Simulation summary

Compound	Symmetry	Case	Method	Surface energy γ [J m⁻²]
Li3AuS2	Ibam	(110) surface	r²SCAN+rVV10	0.7